Calculated properties

V5Se4 in No. 87; DFT (PBEsol); electronic density of states near the Fermi level (within about 0.2 eV) 0.712 states/eV per atom
Sr2InBi5 in No. 139, same cell size and shape as Ca2InBi5; HSE06 hybrid DFT; electronic density of states near the Fermi level (within about 0.2 eV) 0.485 states/eV per atom
Ge2CdBi2 in No. 139; HSE06 hybrid DFT; electronic density of states near the Fermi level (within about 0.2 eV) 0.368 states/eV per atom
Co7Cu in No. 225; PBEsol+SOC; electronic density of states near the Fermi level (within about 0.2 eV) 1.177 states/eV per atom; maximum spin magnetic moment on a single atom 1.565 Bohr magnetons; largest orbital moment magnitude on any atom 0.069 Bohr magnetons
Pd2Co3Ni2 in No. 160, -1% isotropic strain within the (11-20) plane; DFT (PBEsol); electronic density of states near the Fermi level (within about 0.2 eV) 1.184 states/eV per atom; spin polarisation of the electronic states near the Fermi level -72.11 %; maximum spin magnetic moment on a single atom 1.830 Bohr magnetons; ΔE vs. the undeformed cell 3.056 meV per atom; average in-plane stress (σ_xx + σ_yy)/2 (tensile > 0) -4.206 GPa
CsTcF6 in No. 166; r2SCAN meta-GGA (remark: doubtful: the average over energy may be far from the value at the Fermi level itself, and can even change the other way); electronic density of states near the Fermi level (within about 0.2 eV) 1.935 states/eV per atom
Cr8Ni in No. 139; BLYP; electronic density of states near the Fermi level (within about 0.2 eV) 1.257 states/eV per atom
Fe2Co2Pd3 in No. 160; r2SCAN meta-GGA; electronic density of states near the Fermi level (within about 0.2 eV) 0.643 states/eV per atom; spin polarisation of the electronic states near the Fermi level -53.88 %; maximum spin magnetic moment on a single atom 3.176 Bohr magnetons
Pd2Au3NiIn3 in P-62m, at 5 GPa; DFT-LDA; electronic density of states near the Fermi level (within about 0.2 eV) 0.384 states/eV per atom
Pt2Ni3Pb4 in No. 156; r2SCAN+SOC; electronic density of states near the Fermi level (within about 0.2 eV) 0.515 states/eV per atom
Hf2ZrTiN4 in No. 12; SCAN; electronic density of states near the Fermi level (within about 0.2 eV) 0.361 states/eV per atom
Y2ZnSb4 in No. 115; WC; electronic density of states near the Fermi level (within about 0.2 eV) 0.342 states/eV per atom
CaLaPt2Si4 in No. 38; HSE12; electronic density of states near the Fermi level (within about 0.2 eV) 0.284 states/eV per atom
Y2RuZnC in No. 123; AM05; electronic density of states near the Fermi level (within about 0.2 eV) 0.320 states/eV per atom
zeta-phase Ta4C3; rVV10; electronic density of states near the Fermi level (within about 0.2 eV) 0.233 states/eV per atom
CaTl2Bi2 in P63/mmc; r2SCAN+rVV10; electronic density of states near the Fermi level (within about 0.2 eV) 0.236 states/eV per atom
Nb4V2Mo3 in No. 164, +2% isotropic strain within the (0001) plane; r2SCAN+rVV10; electronic density of states near the Fermi level (within about 0.2 eV) 1.016 states/eV per atom
Sr2ZrTaO6 in No. 225; HSE06 hybrid DFT; electronic density of states near the Fermi level (within about 0.2 eV) 0.170 states/eV per atom; polycrystalline shear modulus in the Voigt-Reuss-Hill approximation 84.23 GPa; Young's modulus E in the Hill approximation 219.1 GPa; C11 370.4 GPa; C12 89.57 GPa; C44 59.05 GPa
B2 lead(II) telluride, at 4.5 gigapascals; BEEF-vdW; electronic density of states near the Fermi level (within about 0.2 eV) 0.620 states/eV per atom; average v_F 6.361 10⁵ m/s
Cu5Zn4Al in No. 123; HSE06 hybrid DFT; electronic density of states near the Fermi level (within about 0.2 eV) 0.185 states/eV per atom
TiB2 in R-3m; optB88-vdW; electronic density of states near the Fermi level (within about 0.2 eV) 0.380 states/eV per atom
Ca4Se3 in R-3m, +0.5% biaxial strain in the (11-20) plane; r2SCAN meta-GGA; electronic density of states near the Fermi level (within about 0.2 eV) 0.140 states/eV per atom; ΔE vs. the undeformed cell 0.323 meV per atom; average in-plane stress (σ_xx + σ_yy)/2 (tensile > 0) 0.421 GPa
Zr4TaN4 in No. 87, +1% isotropic strain within the (001) plane; BEEF-vdW; electronic density of states near the Fermi level (within about 0.2 eV) 0.342 states/eV per atom; ΔE vs. the undeformed cell 4.230 meV per atom; average in-plane stress (σ_xx + σ_yy)/2 (tensile > 0) 5.200 GPa
PdSe in Fm-3m; vdW-DF2; electronic density of states near the Fermi level (within about 0.2 eV) 0.700 states/eV per atom; average v_F 8.075 10⁵ m/s; relative total energy (R-3m phase taken as zero) -16.89 meV per atom